{"formula": "triclinic C6H8N2O6", "sg": "P-1, #2", "xc": "r²SCAN+rVV10", "mean Bader basin volume (C) [Å³]": 7.2, "mean Bader basin volume (H) [Å³]": 2.7, "mean Bader basin volume (O) [Å³]": 16.8, "mean Bader basin volume (N) [Å³]": 14.5}
{"formula": "monoclinic CaWSbO6", "sg": "C2/c, #15", "xc": "r²SCAN+U shifted to the HSE06 gap", "refractive index at 589 nm (at 8° from c)": 2.00, "refractive index at 589 nm (nearly perpendicular to the bc plane)": 2.22, "refractive index at 589 nm (along b)": 2.85}